crystal, space group, case, theory, remark, result
Pt8Cu3Ag, "P-4m2, tetragonal", -, HSE, doubtful, "near-Fermi-level density of states (DOS, window half-width ≈ 0.4 eV) 0.263 states/eV per atom"
RhCo2Ni3Al6, "Amm2, orthorhombic", "gallium dopant on a cobalt site (Ga_Co) (site 2 of 2), 1 in every 4 substituted", r²SCAN, -, "near-Fermi-level density of states (DOS, window half-width ≈ 0.4 eV) 0.364 states/eV per atom; spin polarization near EF -9.27 %; total spin magnetic moment of the cell 3.198 μB; maximum local spin moment 1.116 μB"
D022 NbAl3, "I4/mmm, tetragonal", "gold dopant on a niobium site (Au_Nb), 1 in every 9 substituted", MS0, -, "near-Fermi-level density of states (DOS, window half-width ≈ 0.4 eV) 0.199 states/eV per atom"
ordered V3Sn0.25Ge0.75, "Pmmm, orthorhombic", "aluminum dopant on a germanium site (Al_Ge) (site 2 of 2), 1 in every 6 substituted", r²SCAN, -, "near-Fermi-level density of states (DOS, window half-width ≈ 0.4 eV) 1.179 states/eV per atom"
CaRhSb2, "R3m, rhombohedral", "bismuth dopant on an antimony site (Bi_Sb) (site 2 of 2), 1 in every 16 substituted", BEEF-vdW, -, "near-Fermi-level density of states (DOS, window half-width ≈ 0.4 eV) 0.421 states/eV per atom"
Sc4BiSb2, I-42d, "Ge substituting for Sb, 1 in 8", r²SCAN+SOC, -, "near-Fermi-level density of states (DOS, window half-width ≈ 0.4 eV) 0.935 states/eV per atom"
Y2FePt3Si4, "C222, orthorhombic", "lanthanum dopant on an yttrium site (La_Y), 1 in every 6 substituted", r²SCAN, -, "near-Fermi-level density of states (DOS, window half-width ≈ 0.4 eV) 0.387 states/eV per atom"
Hf4NbC4, "I4/m, tetragonal", "vanadium dopant on a niobium site, 1 in every 4 substituted", r²SCAN, doubtful, "near-Fermi-level density of states (DOS, window half-width ≈ 0.4 eV) 0.353 states/eV per atom; total spin magnetic moment of the cell 1.607 μB; maximum local spin moment 1.548 μB"